First-principles data

| formula | space group | system | method | remark | result | experiment |
|---|---|---|---|---|---|---|
| the reaction Al(CH3CH(CH2)CH3)2(dmap)* → Al(CH3CH(CH2)CH3)2* + dmap* on Al/Ni-terminated NiAl(110) | - | dmap: 1-dimethylamino-2-propoxide | harmonic transition-state theory on RPBE//rev-vdW-DF2 | only an estimate, as no saddle converged; the reactant is unbound in this method, so this means little | log10 of the forward rate constant in s⁻¹ (200 °C) 5.2; log10 of the forward rate constant in s⁻¹ (300 °C) 6.6; log10 of the forward rate constant in s⁻¹ (400 °C) 7.6 | - |
| VSi2 | P6_222 | (11-21) surface plane, outer planes as cut: VSi2/Si/VSi/VSi2 at depths of 0.0/0.3/0.4/1.8 Å | optB88-vdW//rev-vdW-DF2 | not checked against measurements | work function 4.60 eV | VSi2 (P6222): work function = 3.2 eV (298 K) |
| gaseous Ti(allyl)Cl3 | - | name: (allyl)trichlorotitanium | ωB97M-V//ωB97X-D3(BJ) | - | Ti 3d share of the extra electron's orbital in the relaxed anion 74 %; Cl 3p share of the extra electron's orbital in the relaxed anion 12 %; C 2p share of the extra electron's orbital in the relaxed anion 5 %; share of the extra electron's orbital in the relaxed anion that lies outside the free atoms' occupied shells 7 %; root-mean-square radius of the extra electron's orbital in the relaxed anion 1.4 Å | - |
| rutile TiO2 with 1 Be for Ti and 1 O vacancy in 12 formula units | - | lowest arrangement found, stress-free, space group P1 | r2SCAN+rVV10 | not checked against measurements | mean bond length of Ti 1.935 Å; shortest bond of Ti 1.747 Å; effective coordination number of Ti 5.5; largest displacement of Ti from its ideal site 0.37 Å; mean bond length of Be 1.559 Å; shortest bond of Be 1.527 Å | - |
| amorphous InGaZnO4 of low density (5.24 g/cm³) | - | Ga atom (neighbours O at 1.81, 1.82 and 1.82 Å; H at 1.72 Å; nearest metal Ga at 3.22 Å; 1.72 Å from the defect) at an O vacancy holding two H (charge +2; as one H on metal and a hydroxyl; the missing O was bonded to 2 Ga and 2 Zn; nearest metals Ga at 1.8 Å, Ga at 1.9 Å, Zn at 2.6 Å, Zn at 3.4 Å and Zn at 3.6 Å) | r2SCAN meta-GGA | such values missed their lab check; a learned potential made the glass; includes a lasting rearrangement of the glass | quadrupole coupling C_Q of ⁷¹Ga 21.3 MHz; field-gradient asymmetry η 0.84 | - |
| amorphous In-Ga-Zn oxide (In:Ga:Zn = 1:3:2) | - | O atom (bonded to 1 In and 3 Zn at 1.95 to 2.10 Å), defect-free, quenched sample 1 | LAK on r2SCAN geometries | such values missed their lab check; a learned potential made the glass | quadrupole coupling C_Q of ¹⁷O 2.94 MHz | - |
| clean Ru(0001) | - | reaction RuO4 → RuO3* + O* at a full inhibitor layer of butylphosphonic acid (bound by BuPO3H2 → PC4H10O3* + ½ H2; 5.7 per nm²), less one molecule per cell,, 1.57 nm² cell, gas at 10 Pa | transition-state theory on rev-vdW-DF2//r2SCAN+rVV10 | not checked against measurements; from a constrained structure, not a true saddle; other bonds change too; the adsorbed precursor is ionized, so this holds only at about one per cell; the rate leaves out the wait in a deeper state, so may be far too fast; the reference layer relaxed to a lower form; the top may be a constrained point on the way into the layer; with estimated vibrations | Arrhenius activation energy of the reaction from the adsorbed state (250 °C) 0.18 eV; log10 of the rate constant of the reaction from the adsorbed state in s⁻¹ (250 °C) 9.9 | - |
| β-Ga2O3 | C2/m | interstitial H next to interstitial H, charge 0, Cs symmetry, local vibrational mode: the 4th highest of 4, mainly a rattling of the whole H2 molecule | r2SCAN meta-GGA | the structure may be metastable in r2SCAN; may lie within the host's longitudinal optical band | harmonic wavenumber 854 cm-1 | - |
| TiN(111), with a full layer of O in the places of the next N, and H on one O in three | - | N atom (in C4H12N, which has no bond to the surface; bonded to 3 H and C; donating 2 H bonds to O) of reacted BuNH2 (turned into C4H12N (with H from the slab, with no bond to the surface)), coverage 1.08 per nm² | PBEsol ΔSCF on r2SCAN+rVV10 geometries | not checked against measurements; an idealized termination; other products may be lower; the hole is probably overscreened in this small cell; a charge-transfer final state, so the main line may lie higher | core-level N 1s binding-energy shift (relative to N bonded to 2 H and C in gaseous BuNH2, after adding the adsorbate-free surface's work function) 0.93 eV | - |
| Ta_Li at the 180° (11-20) DW in R3c-LiNbO3 | - | the Y wall, charge +4, defect at (0.25, 0.25, 0.25) of the non-polar parent's rhombohedral cell, one defect per 82 Å² of wall | r2SCAN+rVV10 | not checked against measurements; a deeper place may be missing; uncorrected for its images' field, which can attract the wall | binding energy to the wall (positive if they attract) 0.075 eV | - |
| AlCl3 on non-crystalline Al2O3 with 7.2 F per nm² | - | coverage 0.90 per nm², intact | HSE06-D3//r2SCAN+rVV10 | not checked against measurements; one small patch, and a learned potential made the glass; the surface is metastable, as it has a lower form; a bond of the surface opens | adsorption energy (against half a free Al2Cl6 molecule) -1.33 eV | - |
| B1-phase AlN with Hf occupying 6.25% of the cation sites and 2.08% of the cation sites vacant for charge compensation | - | stress-free, one quasi-random Al44Hf3N48 cell | DFT-LDA | not checked against measurements | lattice constant a 4.057 Å | - |
| surface step Ni(CO)(ads) → Ni(ads) + CO(ads) on NiSi2(111) with Si termination | - | - | harmonic transition-state theory on RPBE//rev-vdW-DF2 | no saddle was found on the path | log10 of the forward rate constant in s⁻¹ (200 °C) -1.4; log10 of the forward rate constant in s⁻¹ (300 °C) 1.2; log10 of the forward rate constant in s⁻¹ (400 °C) 3.1; log10 of the backward rate constant in s⁻¹ (300 °C, per site at unit coverages) 12.3 | - |
| polar orthorhombic (Pca21) HfO2 with Y on 3.12% of the cation sites and Nb on 3.12% of the cation sites | - | stress-free, one quasi-random Hf30YNbO64 cell, single domain, axis 1 the long one and 3 along the polarization as counted from fluorite | r2SCAN+rVV10 | - | clamped-ion piezoelectric constant e33 0.62 C/m²; internal-strain part of the piezoelectric constant e33 -2.05 C/m²; clamped-ion elastic constant C33 451 GPa | - |
| gas-phase dissociative ionization e⁻ + Ru(allyl)Br → RuBr⁺ + allyl + 2 e⁻ | - | - | ωB97M-V//ωB97X-D3(BJ) | not checked against measurements | thermochemical threshold energy at 0 K 11.11 eV | - |
| CCO adsorbed on the Rh(111) surface | - | - | RPBE//rev-vdW-DF2 | the same calculation in rev-vdW-DF2 missed its lab check | formation energy (against CH4(g), H2O(g) and H2(g)) 3.44 eV | - |